1. otherwise unpassivated Si(001)-2×1 surface, band of the bend of SiH bonded to three Si (4 modes per cell) at the reacting site before the step H* + H* → H2(g) (at the two atoms of one dimer (Si-H and Si-H)), computational cell 2.4 nm² in area: PBEsol intensity-weighted harmonic frequency ΣI_iω_i/ΣI_i 589 cm-1